Computed values

SiO2 layer on the (001) surface of silicon, Si atom (bonded to 1 O at 1.69 Å and 3 Si at 2.35 to 2.36 Å; 1.7 Å from the defect's centre; 0.7 Å into the Si from the interface) at a regular Si-Si bond with added F (charge -1; 0.3 Å into the amorphous SiO2 from the interface) in a stack / hybrid DFT (HSE06) (remark: one small model of the interface; the passivant doesn't stay bonded at the defect) / IAO partial charge on Si in the ground state: 0.47 e